First-principles data

[PBEsol] Ba5Ta4O15 (space group P-3m1), S substituting for O (site 1 of 3), 1 in 15: substitution energy = 3.71 eV
[PBEsol] Mo6NbTi (space group P4/mmm, No. 123), neutral molybdenum-on-niobium antisite (Mo_{Nb}), 32-atom cell, from the pure elements: defect formation energy = 0.09 eV
[SevenNet-0 (machine-learned potential)] VWO4 (space group Pmn21, No. 31) (remark: doubtful: it relaxed to a cell whose proportions differ from the given one's by over 8%): bulk modulus = 148 GPa
[optB88-vdW] Hf2MgO5(001) surface (space group Cmcm, No. 63), 10.4 Å film (remark: doubtful: it includes the strain energy of another functional's geometry): surface energy = 1.89 J/m²
[PBEsol] Sn2Ge3C (space group Cm), neutral Ge vacancy (next to 1 C), 30-atom cell (remark: doubtful: the average over energy may be far from the value at the Fermi level itself, and can even change the other way): density of states within about 0.4 eV of the Fermi level = 0.225 states/eV per atom
[r²SCAN] Sn2RhIrMg4 (space group P-6m2, No. 187), neutral rhodium-on-iridium antisite (Rh_{Ir}), 32-atom cell: density of states within about 0.4 eV of the Fermi level = 0.378 states/eV per atom
[PBEsol] Ni5Pd3PtFe3 (space group Pm, No. 6), neutral nickel-on-palladium antisite (Ni_{Pd}) (next to 4 Fe, 3 Ni, 3 Pd and 2 Pt), 24-atom cell, from the pure elements: defect formation energy = 0.03 eV
[r²SCAN] Ca3SiS (space group Imma, No. 74): volume = 28.5 Å³ per atom
[PBEsol] Ru2SmP2 (space group I4/mmm, No. 139), sulfur dopant on a phosphorus site (S_{P}), 25% S: lattice constant a = 3.966 Å, lattice constant c = 10.61 Å, mean distance from the doped site to its 5 nearest neighbours = 2.432 Å, change in volume per atom = 4.558 %
[optB88-vdW] Cu2ZnGeTe4 (space group I-4), Ga substituting for Zn, 1 in 4: calculated gap between filled and empty levels = 0.000 eV
[PBEsol] AgBr3(11-20) surface (space group R-3m, No. 166), 12.5 Å film: electron affinity = 5.68 eV
[MS0] HfPdAu2 (space group Pmmn), (001) surface, 10.0 Å film: density of states within about 0.2 eV of the Fermi level = 0.556 states/eV per atom
[PET-MAD-S 1.6 (machine-learned potential)] SnPd5 (space group R32, No. 155): volume = 15.8 Å³ per atom
[HSE06] ZrY2O5 (space group C2/c, No. 15), neutral oxygen vacancy (V_{O}) (site 2 of 3), 32-atom cell: mean outward shift of the defect site's first shell of neighbours = 0.017 Å, largest shift of a host atom = 0.044 Å
[MACE-MPA-0 (machine-learned potential)] TiCuSrH6 (space group F-43m, No. 216), neutral titanium-on-strontium antisite (Ti_{Sr}), 36-atom cell, from the pure elements: defect formation energy = 1.74 eV
[vdW-DF-C09] BaZnS2O8 (space group P-3), neutral S vacancy, 36-atom cell, from the pure elements: defect formation energy = 12.43 eV